[r²SCAN, harmonic] AlNiDy [P-62m]: RMS displacement of Ni along one axis at 298 K (r2SCAN) = 0.093 angstrom